Simulation summary

We ran r2SCAN on an O atom (bonded to 2 In, 1 Ga and 1 Zn; to 2 In and 1 Ga without the defect; 2.97 Å from the defect) at interstitial H (charge -1; as H on metal; nearest metals Ga at 1.5 Å, Zn at 2.5 Å, In at 2.6 Å, Zn at 2.9 Å and In at 3.3 Å) in a-InGaZnO4 obtained at a quenching rate of 270 K ps⁻¹ (remark: not checked against measurements; a learned potential made the glass; usually not the lowest form at this charge; without the cell's charged background, about 0.2 eV higher per unit of positive charge; with the core hole its sign may differ) and found that its O 1s BE shift (initial state only) vs. mean O BE of the defect-free film is 0.01 eV and its O 1s binding energy shift in the initial-state approximation, relative to the same atom without the defect is 0.29 eV.